Computed values

[r²SCAN] ordered Al0.75In0.25As0.25Sb0.75(11-20) slab (R3m), film 17.3 angstroms in thickness: ionization energy = 4.81 eV